regular Si-Si bond + H near the SiO2/Si(001) interface (model 2), 1.9 Å into the Si from interface 1 by TASK (remark: one site in one model; the passivant doesn't stay bonded at the defect; the defect moves or rebonds away from this site; includes a wider rearrangement of the stack; the same calculation in HSE06 missed its lab check) → transition level above valence band of Si (+1/0) 0.53 eV, transition level above valence band of Si (0/-1) 0.67 eV